Calculated properties

BaSrCuSi2O7 (space group P21) was studied in DFT-HSE06, where its net magnetic moment μ equals 0.1 μB/atom. The (100) surface of NdRh2P2 (space group P4/nmm) (4.1 Å film) was studied in PBEsol+SOC, where its net magnetic moment μ equals 0.7 μB/atom.